DFT results

With HSE06, we obtain for GdBiSO2 (Cm) a max. atomic spin moment m_s of 6.847 Bohr magnetons.
With LDA, we obtain for chalcopyrite-type silver iron sulfide a max. atomic spin moment m_s of 3.245 Bohr magnetons.